Within PBEsol, Ti<sub>i</sub> in AsGa (net charge: +1, number of unpaired electrons: 3) is found to have a distance between Ti and its 4 nearest Ga neighbours of 2.63 Å, a Ti–Ga bond-stretching stiffness for each of the 4 Ga atoms closest to Ti of 3.7 eV/Å², a distance between Ti and its 6 nearest As neighbours of 2.84 Å and a Ti–As bond-stretching stiffness for each of the 6 As atoms closest to Ti of 1.8 eV/Å².